With PET-MAD-S 1.6 (machine-learned potential), we obtain for A15 Ti3Ir (-1.6% uniaxial strain parallel to [111]) a lowest Γ-point phonon frequency excluding acoustic modes (imaginary reported as negative) of 120.6 1/cm.